Simulation summary

r²SCAN+rVV10 run on short-circuited metal-insulator-metal stack (metal: Pt(111), insulator: wurtzite AlN(0001)), 8 cation planes thick, fcc Pt strained to fit the film, single domain, with 1/3 F added for each outermost cation at its top interface, polarized toward the top interface (remark: not checked against measurements; an electrode reconstructed; an electrode reconstructed in the reference capacitor; includes any change in the interface's reconstruction) finished: energy change from the stoichiometric interface (relative to F2 at 0 K, uncorrected) = -1.97 eV per F added